Calculated properties

1. free-standing HfO₂ slab (parent phase: monoclinic P21/c, orientation: (001), cation layers: 6), 2×1 cell, bare, doped with 1 Zr for Hf per 53 Å² cell, dopants in the middle layers: r2SCAN+rVV10 (remark: not checked against measurements) solution energy (taking up monoclinic ZrO2 and giving off monoclinic HfO2) 0.000 eV per Zr, size of the change in the vacuum-level discontinuity caused by doping 0.01 eV